At the r2SCAN level, Na3B2V3O12 [P31m] shows a net moment of 0.00 μB per atom.
According to r2SCAN+rVV10, InCrO3 [R3c] (+2% biaxial strain in the (10-10) plane) has a net moment of 0.60 μB per atom.
At the r2SCAN level, MnCaF4 [I4/mcm] ((001)-plane biaxial strain: -1.2%) shows a net moment of 0.83 μB per atom.
At the PBE+D3(BJ) level, VGaS2Se2 [P-6m2] shows a net moment of 0.22 μB per atom.
At the HSE06 level, SnCoF6 [Fm-3m] shows a net moment of 0.38 μB per atom.
At the PBEsol level, NiPd [R-3m] shows a net moment of 0.53 μB per atom.
At the PBEsol level, Sr2VSnS6 [P-3m1] (at 3 GPa) shows a net moment of 0.10 μB per atom.
Experimentally, MnB (Pnma) has a saturation moment per atom of 0.96 μB (extrapolated to 0 K). According to PBE, beta-MnB has a net moment of 0.91 μB per atom.
At the LDA level, Tl2Ni3CrSe4 [P-4m2] shows a net moment of 0.22 μB per atom.
According to PBEsol, HfWTi2O8 [Cmmm] (-3% uniaxial strain along [100], other dimensions held) has a net moment of 0.00 μB per atom.
According to PBE, FeTiLa2O6 [R-3] ((0001) in-plane biaxial strain of +2%, no out-of-plane cell relaxation) has a net moment of 0.40 μB per atom.
According to PBE+U, MnS [I-4m2] has a net moment of 0.00 μB per atom.
According to PBE, KScRu2O6 [Amm2] has a net moment of 0.16 μB per atom.
According to PBEsol+U, Sr2MoCrO6 [P4/mmm] (remark: not the ground state) has a net moment of 0.37 μB per atom.
At the r2SCAN level, L21 Ni2MnSi shows a net moment of 1.06 μB per atom.
According to PBEsol, Cu2Co3Ni3 [R-3m] has a net moment of 0.83 μB per atom.
At the PBE level, Au3Fe3O8 [R32] ((0001)-plane biaxial strain: -1%) shows a net moment of 0.57 μB per atom.
Experimentally, unstrained Ni (fcc, Fm-3m) has a saturation moment per atom of 0.604 μB (0 K). According to PBEsol, Ni [Fm-3m] (+1.5% biaxial strain in the (111) plane, other dimensions held) has a net moment of 0.62 μB per atom.
According to HSE03, ReMo3S8 [P-6m2] has a net moment of 0.08 μB per atom.
At the PBEsol level, CaCoO2 [P4/mmm] (-1% uniaxial strain along [100]) shows a net moment of 0.49 μB per atom.
According to PBE, MoReSe4 [P-6m2] (remark: doubtful: the smearing may have much effect on the result) has a net moment of 0.01 μB per atom.
At the PBE+U level, ZnCuGe2O6 [R3] (using the CuZnSn2O6 cell parameters) (remark: doubtful) shows a net moment of 0.10 μB per atom.
At the PBE+D3(BJ) level, HfVPtSe6 [P3m1] (-2% biaxial strain in the (11-20) plane) shows a net moment of 0.14 μB per atom.
At the optB88-vdW level, rhombohedral V2O3 (using the Cr2O3 cell parameters) shows a net moment of 0.00 μB per atom.
According to HSE06, a freestanding sheet of CoBr2 (+2.4% uniaxial strain along the shortest lattice vector) has a net moment of 1.00 μB per atom.
At the revTPSS level, Sn2Fe3Ni3 [P-6m2] shows a net moment of 0.93 μB per atom.
At the PBEsol level, CrMo3N4 [C2/m] (+0.5% uniaxial deformation along [0001]) shows a net moment of 0.00 μB per atom.
According to LAK, Fe4P [Pm-3m] has a net moment of 2.17 μB per atom.
At the PBEsol level, antiperovskite PdMn3N [Pm-3m] (AFM, alternating (111) planes) shows a net moment of 0.00 μB per atom.
In the lab, Ni3Pt (Pm-3m) shows a saturation moment per atom of 0.415 μB (Cu3Au type, 0 K, ordered state). At the PW91 level, L12 Ni3Pt shows a net moment of 0.56 μB per atom.
At the r2SCAN level, CsMn2P2 [I4/mmm] (spins alternating (100) planes) shows a net moment of 0.00 μB per atom.
At the LDA level, Zr6MnTe2 [P-62m] (+3% biaxial strain in the (10-10) plane) shows a net moment of 0.21 μB per atom.